- ordered Sr0.5Ca0.5CuSb in P-3m1: r2SCAN meta-GGA L* (CIELAB colour) 78, a* value -4, CIELAB b* 1, C* value in CIELAB color space 4
- Ca2 Mn2 O5 in Cm: r²SCAN+U Fermi-level density of states 0.064 per eV per atom